Simulation summary

Compound & Symmetry & Method & Mean density of states in a window of roughly ±0.2 eV centred on E$_F$ [states/eV per atom] \\
\hline
HfZn$_2$Ga$_2$ & Cmcm & r2SCAN & 0.298 \\